First-principles data

Formula & Functional & Remark & Result \\
\hline
La contact on AlP(001) & DFT (r2SCAN) & - & interfacial energy σ -2.24 J m⁻² \\
Ge channel with an a-P$_{2}$O$_{5}$ dielectric & dielectric-dependent PBE0 & a learned potential made the glass; this method failed its lab check & calculated E$_{g}$ (insulator) 8.908 eV \\
crystalline Ta$_{3}$HfC$_{4}$/a-Al$_{2}$O$_{3}$, interfacial oxygen 4.5 nm⁻² & r²SCAN with HSE06 band edges & a learned potential made the glass; doubtful & hole barrier height 4.117 eV \\
InPO$_{4}$(011) [Cmcm] on top of LiBr(100) [Fm$\bar{3}$m] & r²SCAN+rVV10 with HSE06 band edges & - & hole barrier from InPO$_{4}$ into LiBr -1.45 eV; electron barrier from LiBr into InPO$_{4}$ -3.06 eV \\